Calculated properties

Formula & Space group & System & Functional & Number of unpaired electrons outside 4f shells in charge state +1 & Number of unpaired electrons outside 4f shells in charge state 0 \\
\hline
ordered Ga$_{0.125}$Al$_{0.875}$N & Cm, No. 8 & gadolinium substitutional on gallium (Gd$_{\mathrm{Ga}}$), an ordered alloy & r²SCAN & 1 & 0.0 \\